r2SCAN+rVV10 run on bare (110) face of molybdenum, reaction [C8H17S]* + MoCl5 → Cl* + [C8H17S]MoCl4* at a full inhibitor layer of 1-octanethiol (bound by OctSH → C8H17S* + ½ H2; 5.9 per nm²), less one molecule per cell,, 1.54 nm² supercell (remark: the reference layer relaxed to a lower form) finished: Bader charge of the reacting S atom at the transition state = -0.62 e, Bader charge of the reacting Cl atom at the transition state = -0.62 e
r2SCAN+rVV10 run on bare (111) face of copper, reaction [CH3S]* + Ru(tmm)(CO)3 → [CH3S]Ru(tmm)(CO)2* + CO (Ru(tmm)(CO)3 = tricarbonyl(trimethylenemethane)ruthenium) at a full inhibitor layer of methanethiol (bound by MeSH → CH3S* + ½ H2; 6.1 per nm²), 1.48 nm² supercell (remark: an unconfirmed saddle) finished: Bader charge of the reacting S atom at the transition state = -0.37 e, Bader charge of the reacting Ru atom at the transition state = 0.85 e, Bader charge of the reacting C atom at the transition state = 1.14 e